Computed values

O6 Ra1 Sb2 [P-31m, #162], tin at the antimony position, 1 in 12
functional: LMBJ
net spin moment of the cell: 1 μB
largest spin moment on one atom: 0.164 μB

La1 Mn1 N1 Si1 [P4/nmm, #129], vanadium at the manganese position, 1 in 8
functional: HSE06 hybrid DFT
remark: doubtful
net spin moment of the cell: 15.74 μB
largest spin moment on one atom: 3.735 μB

O8 Ta2 Zn3 [C2/c, #15], copper at the zinc position (site 2 of 2), 1 in 6
functional: DFT (PBEsol)
net spin moment of the cell: 1 μB
largest spin moment on one atom: 0.596 μB

ilmenite ZnSnO3, magnesium at the tin position, 1 in 8
functional: BEEF-vdW
net spin moment of the cell: 1.999 μB
largest spin moment on one atom: 0.170 μB

Ca1 La1 P1 Te1 [R3m, #160], neutral lanthanum vacancy, 28-atom cell
functional: MS2
remark: doubtful: the moment doesn't fit the electron count, so bands are partly filled on this k-mesh
net spin moment of the cell: 2.504 μB
largest spin moment on one atom: 0.259 μB

Ge1 Se1, aluminum at the germanium position in a sheet, 6.25% Al
functional: DFT-LDA
net spin moment of the cell: 1 μB
largest spin moment on one atom: 0.172 μB

Cd2 Mg3 Se8 Zn3 [Pm, #6], gallium at the zinc position (site 2 of 3), 1 in 6
functional: r²SCAN+D3(BJ)-ATM
remark: doubtful: the moment doesn't fit the electron count, so bands are partly filled on this k-mesh
net spin moment of the cell: 0.667 μB
largest spin moment on one atom: 0.171 μB

Al3 As4 Ga1 [P3m1, #156], neutral gallium-on-arsenic antisite defect (site 7 of 8), 64-atom cell
functional: WC
net spin moment of the cell: 0.081 μB
largest spin moment on one atom: 0.010 μB

scheelite-type YVO4, tellurium at the yttrium position, 1 in 4
functional: LDA+U
net spin moment of the cell: 1 μB
largest spin moment on one atom: 0.957 μB

O7 Sn2 Sr3 [Cmcm, #63], potassium at the strontium position (5-fold site), 1 in 12
functional: r²SCAN+D3(BJ)
net spin moment of the cell: 1 μB
largest spin moment on one atom: 0.105 μB

C6 Cs2 Fe1 Mg1 N6 [Fm-3m, #225], boron at the carbon position, 1 in 12
functional: r²SCAN+rVV10
net spin moment of the cell: 1 μB
largest spin moment on one atom: 0.839 μB

AgSe3I [Pmna], Br substituting for Se (3-fold site), 1 in 24
functional: r²SCAN+D3(BJ)
net spin moment of the cell: 1 μB
largest spin moment on one atom: 0.372 μB

Cl6 K3 Y1 [R-3, #148], neutral chlorine self-interstitial, 30-atom cell
functional: MS-B86bl
net spin moment of the cell: 1 μB
largest spin moment on one atom: 0.374 μB

hexagonal LiMnBO3, neutral fluorine interstitial defect, 36-atom cell
functional: DFT (PBEsol)
remark: not the ground state
net spin moment of the cell: 29 μB
largest spin moment on one atom: 4.162 μB

Co1 Mo2 Rh5 [Amm2, #38], neutral nitrogen interstitial defect, 32-atom cell
functional: DFT-LDA
remark: doubtful
net spin moment of the cell: 0.044 μB

NiAs-type MgTe [P63/mmc, #194], vanadium at the magnesium position, 1 in 36
functional: DFT (PBEsol)
net spin moment of the cell: 3 μB
largest spin moment on one atom: 2.640 μB